{"compound": "Ru→Ni substitution (Ru in place of Ni) at the Σ3 (111)[1-10] symmetric tilt GB in CsCl-structure NiAl", "system": "optimal segregation site, A = 0.57 nm² per solute atom", "method": "DFT-r2SCAN", "nearest Al neighbour distance from the Ru solute [Å]": 2.52, "nearest Ni neighbour distance from the Ru solute [Å]": 2.78, "Bader charge of solute Ru [e]": -2.92, "Voronoi volume of the Ru solute [Å^3]": 12.2}
{"compound": "Ru→Al substitution (Ru in place of Al) at the Σ3 (112)[1-10] symmetric tilt GB in CsCl-structure RhAl", "system": "optimal segregation site, A = 0.87 nm² per solute atom", "method": "DFT-r2SCAN", "remark": "a lower, rearranged form isn't counted", "nearest Al neighbour distance from the Ru solute [Å]": 2.37, "nearest Rh neighbour distance from the Ru solute [Å]": 2.57, "Bader charge of solute Ru [e]": -0.85, "Hirshfeld magnetic moment of the Ru solute [μB]": 0.50, "Voronoi volume of the Ru solute [Å^3]": 14.2}
{"compound": "Al₃Sc (L12, Cu3Au structure type), Σ5 (210)[001] symmetric tilt GB, Ru on Sc site", "system": "optimal segregation site, A = 1.12 nm² per solute atom", "method": "DFT-r2SCAN", "nearest Al neighbour distance from the Ru solute [Å]": 2.46, "Voronoi volume of the Ru solute [Å^3]": 15.3}
{"compound": "Ru→Ir substitution (Ru in place of Ir) at the Σ3 (112)[1-10] symmetric tilt GB in CsCl-structure IrAl", "system": "optimal segregation site, A = 0.88 nm² per solute atom", "method": "DFT-r2SCAN", "nearest Al neighbour distance from the Ru solute [Å]": 2.56, "nearest Ir neighbour distance from the Ru solute [Å]": 2.98, "Bader charge of solute Ru [e]": -1.85, "Voronoi volume of the Ru solute [Å^3]": 13.2}